Calculated properties

At the rev-vdW-DF2 level, the reaction Co(iPr-amd)2(g) + 12 H2O2(g) → Co(s) + 12 CO2(g) + 4 HCN(g) + 27 H2(g) (iPr-amd: N,N'-diisopropylacetamidinate) (remark: this method missed its lab check, putting depositions too far uphill) shows an electronic reaction energy ΔEr of -19.91 eV, a reaction free energy ΔG(T = 200 °C, pi = 1 bar for each gas) of -43.53 eV, a reaction free energy ΔG(T = 300 °C, pi = 1 bar for each gas) of -47.27 eV and a reaction free energy ΔG(T = 400 °C, pi = 1 bar for each gas) of -51.06 eV.
At the r2SCAN molecular dynamics level, the W recoil in WSe2 (2H, bonded to 6 Se, 150-atom periodic cell, 0 K, lattice optimised with r2SCAN+rVV10, four-index PKA direction [-1 0.5 0.5 0.29], 24° from the closest bond, path 1.0 Å from the Se atom lying 2.3 Å ahead, ER = 35.7 eV (single run)) shows a potential energy relative to the perfect crystal at 8.6 fs of 3.38 eV, a potential energy relative to the perfect crystal at 12.52 fs of 7.08 eV, a potential energy relative to the perfect crystal at 19.11 fs of 11.68 eV, a potential energy relative to the perfect crystal at 28.5 fs of 8.82 eV, a potential energy relative to the perfect crystal at 41.65 fs of 11.00 eV and a potential energy relative to the perfect crystal at 63.11 fs of 17.35 eV.
At the DD-PBE0 on HSE06 geometries level, Al on Hf's site next to Y on Zr's site in HfZrO4 [Pc] (polar orthorhombic phase, Hf and Zr in alternate (001) planes, charge -1, spin 1/2, about C1 symmetry, nucleus: Y with 7 O at 2.13 to 2.45 Å, part of the defect, 2.45 Å from the atom with the most spin) (remark: this charge is never the stable one) shows a ∫(ρ↑ − ρ↓) dV over the atom's Voronoi cell of -0.003 electrons.
According to DD-r2SCAN, the Te_O defect in ZnO (spin state with total moment 0 μB for defect charge +2 and 1 μB for defect charge +1) (remark: a lower electronic state was found; one vibration describes it poorly; such barriers missed their lab check, and real ones can be far lower) has an Eb (Marcus), electron capture, q = +2 of 0.04 eV, a classical hole capture barrier at charge +1 from the configuration coordinate diagram of 0.12 eV and a Marcus barrier for hole capture in charge state +1 of 0.06 eV.
According to B3LYP-D4/C-PCM, the transition state in the aqueous oxidation of the Ge-Ge bond of GeH(GeH3)2-GeH3 (a cluster model of germanium) by H2O2 with HF (3 further explicit waters, etchant at 1 mol/L, its parts already together, one-step oxidation; at this point: 2 Ge-O bonds form, Ge-Ge breaks, O-O breaks and H transfer) has a Ge–Ge_LG distance (LG: leaving group) of 2.599 Å, a modulus of the imaginary frequency ωi of 702 cm^-1, a forming Ge–O bond distance of 2.418 Å and an attack angle relative to the bond to the leaving group of 57 °.
According to harmonic transition-state theory on RPBE//rev-vdW-DF2, the reaction PtCl2(CO)2* → PtCl2(CO)* + CO* on Si-terminated PtSi(011) (axes b < a < c) precovered with 3.8 N(CH3)2 per nm² (1.58 nm² surface supercell) (remark: any barrier to entering the layer is left out; DFT didn't follow the whole path; may be too fast, as any rise to the separated fragments isn't counted) has a log10 of the unblocked reaction probability per gas-surface encounter at 300 °C (no blocking by the layer) of -20.7.
At the HSE06 on r2SCAN geometries level, an O atom (bonded to 1 In and 2 Ga; 2.80 Å from the defect) at an O vacancy with one H 2.6 Å away (charge -1; as H on metal; the missing O was bonded to 3 In; the metals nearest to the vacant site are In at 1.5 Å, In at 2.0 Å, In at 2.3 Å, Ga at 3.1 Å and Zn at 3.2 Å) in amorphous multicomponent oxide with In, Ga and Zn cations in a mole ratio of 2:3:1 (remark: such values missed their lab check; a learned potential made the glass; metals trap two of the electrons, and in HSE06 such forms are almost never as stable as charge +1; the sign means little, as η is near 1) shows a ¹⁷O NMR quadrupolar coupling parameter C_Q of -4.57 MHz.
At the harmonic transition-state theory on optB88-vdW//rev-vdW-DF2 level, the reaction MoCp2Cl2* → MoCpCl2* + (Cp)* on Mo(110) precovered with 11.4 H per nm² (1.75 nm² surface supercell) (remark: the same calculation in rev-vdW-DF2 missed its lab check on clean surfaces' barriers; any barrier to entering the layer is left out; DFT didn't follow the whole path; may be too fast, as any rise to the separated fragments isn't counted) shows a log10 of the unblocked reaction probability per gas-surface encounter at 300 °C (no blocking by the layer) of 0.0.
According to transition-state theory on r2SCAN+rVV10 with PBEsol's prefactor, a Cr monomer on Rh(110) (remark: this method missed its lab check on barriers; the slab's magnetism may be an artefact) has a single-path hopping rate in the second most favorable direction at 25 °C of 3.5e-08 s⁻¹, a single-path hopping rate in the second most favorable direction at 100 °C of 0.00031 s⁻¹, a single-path hopping rate in the second most favorable direction at 250 °C of 9.9 s⁻¹ and a single-path hopping rate in the second most favorable direction at 400 °C of 3100 s⁻¹.
At the DFT-HSE06 level, N on O's site next to N on O's site in rutile GeO2 [P42/mnm] (charge -1, spin 1/2, about C1 symmetry, nucleus: Ge with 5 O at 1.87 to 1.93 Å and 1 N at 1.90 Å, 1.9 Å from the atom with the most spin) shows a ⁷³Ge quadrupolar coupling constant of 33.4 MHz, a η_EFG of 0.57, a ∫(ρ↑ − ρ↓) dV over the atom's Voronoi cell of -0.005 electrons, a PAW-sphere s spin population of the atom of -0.006 electrons, a PAW-sphere p spin population of the atom of -0.009 electrons and a d-orbital spin population in the atom's PAW sphere of 0.002 electrons.
According to r2SCAN with semicore states, an O atom (bonded to 3 In at 2.00 to 2.07 Å) in amorphous multicomponent oxide with In, Ga and Zn cations in a mole ratio of 3:2:1 (defect-free quenched configuration #5) (remark: such values missed their lab check; a learned potential made the glass) has a ¹⁷O NMR quadrupolar coupling parameter C_Q of 5.97 MHz.
At the RPBE//rev-vdW-DF2 level, Al(CH3)2Cl* dissociation to Al(CH3)2* and Cl* on the Al/Co-terminated CoAl(110) surface at a preadsorbed PF3 coverage of 3.3 nm⁻² (0.91 nm² surface supercell) (remark: the saddle is mainly another motion than the bond's breaking; the top lies below the separated reactants or products) shows a transition-state energy referenced to the vapour-phase reactant of 0.42 eV.
According to LAK on r2SCAN geometries, an In atom (bonded to 5 O; 3.47 Å from the defect) at an O vacancy holding two H (charge 0; as two H on metals; the missing O was bonded to 3 In; nearest metals In at 1.8 Å, In at 2.3 Å, In at 2.4 Å, In at 3.1 Å and In at 3.3 Å) in a-InZnO (In:Zn = 5:1) (remark: such values missed their lab check, which had only other elements; a learned potential made the glass) has an indium-115 quadrupolar coupling C_Q of -131 MHz.
At the HISS level, V_O near an interface of HfO2/SiO2/Si(001) (2.3 Å into amorphous SiO2 from interface 3 (second SiO2/HfO2 interface), site bonded to 2 Si) (remark: one site in one model; a metastable level in HSE06; includes a wider rearrangement of the stack; not converged with the cell's size; the same calculation in HSE06 missed its lab check) shows a (+2/+1) charge transition level above the Si VBM of 1.23 eV.
At the harmonic transition-state theory on r2SCAN+rVV10//rev-vdW-DF2 level, the reaction Ir(C2H4)2(Cp)* → Ir(C2H4)2* + (Cp)* on Ir(111) precovered with 5.0 O per nm² (1.61 nm² surface supercell) (remark: the same calculation in rev-vdW-DF2 missed its lab check on clean surfaces' barriers; the saddle is mainly another motion than the bond's breaking; may be too fast, as any rise to the separated fragments isn't counted) shows a log10 kf(200 °C) in s⁻¹ of 2.2, a log10 kf(300 °C) in s⁻¹ of 3.8 and a log10 kf(400 °C) in s⁻¹ of 5.0.
According to HSE06 ΔSCF on r2SCAN+rVV10 geometries, a C atom (bonded to 3 H and N; one of 8 alike) of intact adsorbed Sn(NMe2)4 on pristine GaN (10-10) facet (surface coverage 1.01 nm⁻²) (remark: not checked against measurements) has a C 1s CLS w.r.t. C coordinated to 3 H and 1 N in a free Sn(NMe2)4 molecule of -0.13 eV.
According to DFT-HSE06, an O atom (bonded to 3 Al at 1.77 to 2.01 Å; 4.1 Å from the defect's centre; 4.1 Å into the amorphous Al2O3 from the other interface) at an O vacancy (charge +2; 5.2 Å into the amorphous Al2O3 from the interface) in a stack of amorphous InGa3Zn2O8 capped with amorphous Al2O3 (remark: one small model of the interface) has a q_IAO(O) in the ground state of -0.88 e.
At the r2SCAN+rVV10 on rescaled r2SCAN geometries level, F bound to the C vacancy in cubic HfC [Fm-3m] (F coordinated by 6 Hf, vacancy formation energy included, F referenced to F2 gas and removed C to elemental C) (remark: not checked against measurements) shows a solution energy without ZPE correction of -3.41 eV and an E_sol incl. r2SCAN ZPE of -3.39 eV.
According to rev-vdW-DF2, SiH3CH3 adsorbed on the Si-terminated (111) face of CoSi2 after preadsorption of 3.6 CO species per nm² (1.12 nm² surface supercell) has a length of the C–H bond in the adsorbed state of 1.10 Å, a length of the C–Si bond in the adsorbed state of 1.88 Å and a longest Si–H bond in the adsorbed species of 1.50 Å.
At the LAK on r2SCAN geometries level, an O atom (bonded to 3 In and 1 Zn; 2.94 Å from the defect) at an O vacancy holding one H (charge +1; as H on metal; the missing O was bonded to 1 In and 2 Zn; nearest metals Zn at 1.8 Å, In at 2.0 Å, Zn at 2.6 Å, Zn at 3.4 Å and Zn at 3.4 Å) in amorphous multicomponent oxide with In, Ga and Zn cations in a mole ratio of 2:1:3 (remark: such values missed their lab check; a learned potential made the glass) shows a ¹⁷O NMR quadrupolar coupling parameter C_Q of -2.58 MHz.
At the PBE0-D3(BJ)/SMD//B3LYP-D4 level, the Si–N bond-breaking reaction between OH⁻ and a cluster mimicking silicon nitride (SiF3-N(SiH3)2) under aqueous conditions (2 additional explicit water molecules, 1 M etchant, associative mechanism) (remark: this method missed its lab check; no saddle was found, so a constrained structure stands in for it; in ωB97M-V/SMD it lies below a neighboring minimum, so is no barrier from that side) shows a ΔG‡(TS1) vs. separated reactants (Si–O formation + H transfer, 25 °C) of 35.5 kJ/mol.
At the r2SCAN ΔSCF on r2SCAN+rVV10 geometries level, a C atom (bonded to 3 F and C) of intact adsorbed CF3COOH on clean c-TaN(100) with a distorted structure (surface coverage 0.65 nm⁻²) (remark: its lab check passed, but had no case like this; the thin slab distorts; the surface is metastable, as it has a lower form; the slab is probably too thin, so it may be 0.4 eV off) shows a C 1s core-level binding energy relative to EF (calibrated against one experimental peak) of 292.00 eV.
According to rev-vdW-DF2, an ordered monolayer of the carboxylic acid C5H10O2 (R-COOH → RCOO* + H*, R = butyl, H* on a surface anion) on bare RuO2(110) (3.4 molecules per nm², 2 per cell) (remark: this kind of calculation missed its lab check; r2SCAN+rVV10's magnetism here may be an artefact; such changes were mostly too negative; without spin, though the layer may be magnetic) has a work function difference (coated minus uncoated) of -0.78 eV.
At the r2SCAN with HSE06 band edges level, Ir on Y's site in rhombohedral YOF [R-3m] (in the growth that favours it most, with chemical potentials relative to the elements of 0 eV for Ir and -7.77 eV for Y) (remark: an unsure finite-size correction; not checked against measurements) shows a defect formation energy of the +4 charge state for EF at the valence band edge of -2.49 eV.
At the DD-r2SCAN level, Al on B's site in h-BN [P63/mmc] (net spin 0 μB at charge 0 and 1 μB at charge -1) (remark: one charge is never the lowest (negative U); such values missed their lab check) shows an E(q = 0, Req of q = -1) − E(q = 0, Req of q = 0) of 2.06 eV.
At the DFT-HSE06 level, nitrogen substituting for oxygen near the interface of amorphous HfO2 on amorphous InGaZn4O7 (d_int = 6.7 Å (in a-InGaZn4O7, from interface #1)) (remark: one site in one model; one charge is only metastable; the glass itself may hold the carrier; includes a wider rearrangement of the stack; an unsure charge correction; its depth differs with its charge; this method missed its lab check) shows a thermodynamic charge-state transition energy (+4/+3) measured from the valence band top of amorphous InGaZn4O7 of 3.10 eV.
According to rev-vdW-DF2, RuAl(110), Al/Ru-terminated: cyclo[CH2CH2CH2CHCH]* → cyclo[CH2CH2CHCHCH]* + H* (remark: this method missed its lab check) has a barrier height from the adsorbed reactant to the transition state of 0.32 eV and a transition-state energy referenced to the vapour-phase reactant of -1.09 eV.
At the optB86b-vdW level, a bilayer of H-WSeTe (Te-W-Se from the bottom) on H-WSeTe (Se-W-Te from the bottom) in AbA CbC stacking (sites lettered from the bottom, anions in capitals) (remark: not checked against measurements) shows a VBM relative to the vacuum level above of -5.455 eV and an E_CBM − E_vac (top side) of -4.164 eV.
According to r2SCAN-D4//ωB97X-D3(BJ), the gas-phase dissociative electron attachment e⁻ + Cu(nacnac)(NCMe) → Cu(NCMe) + nacnac⁻ (NCMe: acetonitrile, nacnac: N,N'-dimethyl-2,4-pentanediiminato) (remark: not checked against measurements) has a thermochemical threshold at 0 K of 2.65 eV.
At the rev-vdW-DF2 level, the reaction iPr-amd* → CH3CH(CH3)NC(CH3)N* + CH3CHCH3* on Al/Cu-terminated θ-CuAl2(101) (iPr-amd: N,N'-diisopropylacetamidinate) (remark: this method missed its lab check) shows a barrier height from the adsorbed reactant to the transition state of 1.65 eV.
According to ωB97X-D3(BJ), gas-phase ligand exchange between IrF6 and Al(N(CH3)2)3 to form Ir(N(CH3)2)F5 and Al(N(CH3)2)2F has a reacting Ir-F bond length in reactant 1 of 1.83 Å, an Ir–F Mayer bond order in the first reactant (reacting bond) of 0.96, an Ir Hirshfeld charge (first reactant) of 0.87 e, a R_Al–N (reacting bond in reactant 2) of 1.78 Å, an Al-N Mayer BO (reacting bond, reactant 2) of 1.11 and a net atomic charge of Al in the second reactant from Hirshfeld analysis of 0.58 e.
According to transition-state theory on PBEsol, an adsorbed Ir monomer at a type-B step (triangular microfacet) on Zr(0001) (remark: the same calculation in r2SCAN+rVV10 missed its lab check on barriers) has a hopping rate per path for step descent at 25 °C of 3.2e-22 s⁻¹, a hopping rate per path for step descent at 100 °C of 2.1e-15 s⁻¹, a hopping rate per path for step descent at 250 °C of 1.2e-07 s⁻¹ and a hopping rate per path for step descent at 400 °C of 0.0023 s⁻¹.